DFT results

r2SCAN+rVV10 run on In2TeS4 (100) surface (space group I4/m, #87) finished: ionization potential = 6.32 eV